First-principles data

Sc2PdAl8 intermetallic (#123)
functional: DFT-LDA
elastic shear modulus: 69 GPa
E-modulus: 169 GPa